First-principles data

[Stillinger-Weber (force field)] Zn3HgS2Se2 [Pm], +1% uniaxial strain along [100] (remark: without LO-TO splitting): highest Γ-point phonon frequency = 436 cm^-1
[PBEsol] SnTiO4 [I-4m2]: formation enthalpy = -2.3 eV per atom